Computed values

lone Ti adatom at a step of Ta(110) whose edge runs along a close-packed row | RPBE (remark: functionals disagree on its spin) | E_step − E_terrace (adatom at the lower step edge): -0.899 eV
isolated Pt adatom at the B-type step (triangular microfacet) on Ru(0001) | r2SCAN+rVV10 (remark: the program warned about an electronic state; the slab's magnetism may be an artefact) | E_step − E_terrace (adatom at the lower step edge): -0.796 eV